crystal & space group & method & remark & E_f [eV atom⁻¹] & observed \\
\hline
BaHfSe₃ & Cmcm & r2SCAN+SOC & doubtful: it includes the strain energy of another functional's geometry & -1.84 & - \\
Hf5NbPd4Al6 & Amm2 & mBEEF & doubtful: it includes the strain energy of another functional's geometry & -0.57 & - \\
Co₄Fe & R3̄m & DFT-PBEsol & - & 0.06 & - \\
CrFe₂PtZr₈ & C222 & optPBE-vdW & doubtful: it includes the strain energy of another functional's geometry & -0.22 & - \\
Pb₅S₃Se₃Sn & Cm & DFT-r2SCAN & - & -0.62 & - \\
NiSc₆Zn₅ & Cmmm & DFT-HSE06 & doubtful: it includes the strain energy of another functional's geometry & -0.41 & - \\
Ge₂InPd₇ & I4/mmm & OFR2 & doubtful: it includes the strain energy of another functional's geometry & -0.49 & - \\
TiVO3 & P21/m & DFT-r2SCAN & - & -2.78 & - \\
Al₂Ga₂Mn₃O₁₂Y & C2/m & DFT-r2SCAN & not the ground state & -2.61 & - \\
HfN₄Sc₃Ti & C2/m & DFT-PBEsol & - & -1.81 & - \\
CdMgS₂ & Cm & DFT-PBEsol & - & -1.02 & - \\
LaYCu2S2Te2 & Pc & optB88-vdW & doubtful: it includes the strain energy of another functional's geometry & -1.34 & - \\
CaSb2O4 & C2/m & DFT-PBEsol & - & -1.87 & - \\
HfTaTe₆Zr & Cm & r2SCAN+D3(BJ) & - & -0.78 & - \\
AlCo & P2₁3 & PET-OMat-S (machine-learned potential) & - & -0.42 & AlCo (B2, Pm-3m): formation enthalpy = -108.4 kJ/mol, or -0.5616 eV/atom \\
Cs2K4IBr5 & Cmmm & DFT-HSE06 & - & -1.86 & - \\
AsF₅K₂O & I4mm & SevenNet-l3i5 (machine-learned potential) & - & -2.38 & - \\
BiTiZn & I4/mmm & PET-OMat-S (machine-learned potential) & - & -0.15 & - \\
Mo₂S₃Se₃Ti & Cm & PET-OMAD-S (machine-learned potential) & doubtful: it includes the strain energy of another functional's geometry & -0.92 & - \\
HgS₂Sn & P1̄ & DFT (LDA) & doubtful: it includes the strain energy of another functional's geometry & -0.31 & - \\
AlC₂Hf & P4/mmm & PET-OMat-S (machine-learned potential) & - & -0.12 & - \\
Ga₂SeY₂ & R3̄m & rSCAN & doubtful: it includes the strain energy of another functional's geometry & -1.34 & - \\
InGa4N4Sb & Imm2 & WC & doubtful: it includes the strain energy of another functional's geometry & -0.35 & - \\
Cu₃S₄Zn & P4̄3m & DFT-PBEsol & - & -0.33 & - \\
Ag₂CdS₃SeSn & Cm & DFT-r2SCAN & - & -0.44 & - \\
AuIn₂Pd & P4/mmm & DFT-HSE06 & doubtful: it includes the strain energy of another functional's geometry & -0.42 & - \\
Ru2IrSi3 & P4/mmm & TM & doubtful: it includes the strain energy of another functional's geometry & -0.66 & - \\
LaSTe₂ & Cmcm & r2SCAN+D3(BJ) & - & -1.54 & - \\
Cl₆KRbZr & I4̄ & SCAN+rVV10 & - & -2.31 & - \\
Cs₂Se₄SnZn & I4̄2m & DFT-PBEsol & - & -0.83 & - \\
Mg₆SSe₄Te & C2/m & DFT-PBEsol & - & -1.20 & - \\
Ba₅Se₄Te & Immm & r2SCAN+D3(BJ)-ATM & doubtful: it includes the strain energy of another functional's geometry & -2.34 & - \\